Computed values

crystal  symmetry  system  method  remark  result
(010)-oriented orthorhombic BaAg5Ga2 surface  #71  7.5 Å film  DFT (PBEsol)  doubtful  density of states within about 0.2 eV of the Fermi level 0.486 states/eV per atom
(001)-oriented tetragonal Hf2Sb surface  #139  18.9 Å film  DFT-LDA  -  density of states within about 0.2 eV of the Fermi level 1.119 states/eV per atom
(110)-oriented tetragonal RhPtCu4 surface  #123  7.7 Å film  r2SCAN meta-GGA  -  density of states within about 0.2 eV of the Fermi level 0.877 states/eV per atom
LaNiCuSi2  -  (100)-cut slab, about 8 Å thick (on the ordered crystal's own axes), with Ag for the outermost Cu  HSE06 hybrid DFT  -  density of states within about 0.2 eV of the Fermi level 0.396 states/eV per atom
(100)-oriented tetragonal Au4In surface  #87  9.9 Å film  r2SCAN meta-GGA  -  density of states within about 0.2 eV of the Fermi level 0.286 states/eV per atom
(010)-oriented orthorhombic MgZr3Pt2PdIn2 surface  #38  13.1 Å film  HSE06 hybrid DFT  -  density of states within about 0.2 eV of the Fermi level 0.584 states/eV per atom
(100)-oriented orthorhombic NiSi surface  #59  7.4 Å film  DFT (PBEsol)  -  density of states within about 0.2 eV of the Fermi level 0.479 states/eV per atom
Zr2ZnAl  Amm2  (010) surface, 8.4 Å film  BEEF-vdW  -  density of states within about 0.2 eV of the Fermi level 1.223 states/eV per atom
tetragonal VPt8  #139  -  HSE06 hybrid DFT  -  density of states within about 0.2 eV of the Fermi level 0.772 states/eV per atom
tetragonal Ti5Ru3  #123  -  SOGGA  -  density of states within about 0.2 eV of the Fermi level 0.742 states/eV per atom
Nb3WMo2  -  (001)-cut slab, about 14 Å thick ({110} on the underlying cubic axes), with Ta for the outermost Mo  DFT (PBEsol)  -  density of states within about 0.2 eV of the Fermi level 0.801 states/eV per atom
(10-10)-oriented hexagonal VIrGa surface  #189  18.6 Å film  HSE06 hybrid DFT  doubtful: the cells may be in different spin or electronic states, so their differences needn't come from the stated change  density of states within about 0.2 eV of the Fermi level 0.423 states/eV per atom
(001)-oriented orthorhombic BaSrGe3 surface  #63  10.5 Å film  HSE06 hybrid DFT  -  density of states within about 0.2 eV of the Fermi level 0.328 states/eV per atom
MnPtCuAl  -  (110)-cut slab, about 11 Å thick, with Ga for the outermost Al  HSE06 hybrid DFT  -  density of states within about 0.2 eV of the Fermi level 0.323 states/eV per atom; spin polarisation near the Fermi level -14.90 %; largest spin moment on one atom 4.422 μB
(10-10)-oriented trigonal NbW2 surface  #164  7.8 Å film  MS-B86bl  -  density of states within about 0.2 eV of the Fermi level 0.935 states/eV per atom
(100)-oriented monoclinic TaNb6Mo2 surface  #12  9.7 Å film  r2SCAN meta-GGA  -  density of states within about 0.2 eV of the Fermi level 0.936 states/eV per atom